When Pd2CuIn4 in R-3m, #166 is calculated with DFT (PBEsol), the average DOS within approximately ±0.2 eV of the Fermi level is 0.418 states/eV per atom, the VRH shear modulus G is 15.09 GPa, the E_Hill is 42.82 GPa, the elastic modulus C11 is 94.93 GPa, the elastic modulus C12 is 84.39 GPa and the elastic modulus C13 is 77.80 GPa.

We ran r2SCAN meta-GGA on WFePt2 in P4/mmm, #123 and found that its average DOS within approximately ±0.2 eV of the Fermi level is 0.481 states/eV per atom, its avg. Fermi velocity v_F is 5.338 10⁵ m/s, its spin polarisation in the vicinity of the Fermi level is -27.67 % and its highest spin moment of any atom is 3.286 μ_B.

When the (001) surface of Nb2B3 in Cmcm (7.8 Å film) is calculated with HSE06 hybrid DFT, the average DOS within approximately ±0.2 eV of the Fermi level is 0.207 states/eV per atom.

We ran rev-vdW-DF2 on FePdP (100) in P4/nmm, #129 (10.8 Å thick layer) and found that its average DOS within approximately ±0.2 eV of the Fermi level is 0.838 states/eV per atom, its spin polarisation in the vicinity of the Fermi level is -19.19 % and its highest spin moment of any atom is 1.962 μ_B.

When NbVMo2B4 (010) in Amm2, #38 (7.9 Å thick layer) is calculated with HSE06 hybrid DFT, the average DOS within approximately ±0.2 eV of the Fermi level is 0.509 states/eV per atom.

We ran HSEsol on Fe5Al2 in R-3m and found that its average DOS within approximately ±0.2 eV of the Fermi level is 0.357 states/eV per atom, its spin polarisation in the vicinity of the Fermi level is -33.40 % and its highest spin moment of any atom is 2.895 μ_B.

We ran vdW-DF3-opt2 on Zr4TiIn3 in I4/mmm, #139 and found that its average DOS within approximately ±0.2 eV of the Fermi level is 0.982 states/eV per atom.

We ran DFT-LDA on a thin (001)-oriented layer of Au5Zn2Ga2 (roughly 10 angstroms thick, using the ordered phase's crystallographic axes, outermost gold atoms replaced by silver) and found that its average DOS within approximately ±0.2 eV of the Fermi level is 0.241 states/eV per atom.

We ran DFT (PBEsol) on VIr2Al8 (001) in Immm, #71 (16.6 Å thick layer) and found that its average DOS within approximately ±0.2 eV of the Fermi level is 0.380 states/eV per atom.

When RuSn4 (110) in Ccce, #68 (10.9 Å thick layer) is calculated with DFT (PBEsol), the average DOS within approximately ±0.2 eV of the Fermi level is 0.552 states/eV per atom.

We ran rev-vdW-DF2 on ZrOsAs (10-10) in P-62m, #189 (11.3 Å thick layer) and found that its average DOS within approximately ±0.2 eV of the Fermi level is 0.532 states/eV per atom.

When MnCo4 in I4/m, #87 is calculated with optPBE-vdW, the average DOS within approximately ±0.2 eV of the Fermi level is 1.468 states/eV per atom, the spin polarisation in the vicinity of the Fermi level is -26.52 % and the highest spin moment of any atom is 2.828 μ_B.

We ran DFT (PBEsol) on WIr2In (110) in P4/mmm, #123 (4.0 Å thick layer) and found that its average DOS within approximately ±0.2 eV of the Fermi level is 0.889 states/eV per atom.

When MnFeNi2 in R3m is calculated with r2SCAN meta-GGA, the average DOS within approximately ±0.2 eV of the Fermi level is 0.680 states/eV per atom, the avg. Fermi velocity v_F is 3.595 10⁵ m/s, the spin polarisation in the vicinity of the Fermi level is -53.24 % and the highest spin moment of any atom is 3.499 μ_B.

When Ti3VC3 (001) in Cmcm, #63 (10.8 Å thick layer) is calculated with DFT (PBEsol), the average DOS within approximately ±0.2 eV of the Fermi level is 0.509 states/eV per atom.

We ran r2SCAN meta-GGA on L12 NbRh3 (311) (4.6 Å thick layer) and found that its average DOS within approximately ±0.2 eV of the Fermi level is 1.040 states/eV per atom.